Calculated properties

The reaction Na-O + H2O → Na-OH + H-O of one molecule with one Na-O bond in Na2Si2O5 with an amorphous structure (at one 2.2 Å bond picked for a low transition state and for a low product, with the attacked Na bonded to 3 O, and the leaving O to 1 Si and 2 Na at angles of 87° and 145° to the bond, with the molecule beside it, before it reacts) was studied in r2SCAN+rVV10 (remark: a learned potential made the glass; other bonds change too), where its Na–O distance (attacked atom to leaving atom) equals 3.44 angstrom, its distance between the attacked Na and the O of the molecule equals 2.30 angstrom, its O(molecule)–H(transferred) distance equals 1.05 angstrom and its interatomic distance between the departing O and the migrating H equals 1.47 angstrom.